{"compound": "Si: the Si(001) surface with 1 C and 2 O added, structure 5b05c8", "method": "DFT-r2SCAN", "energy from the start [eV]": -0.31}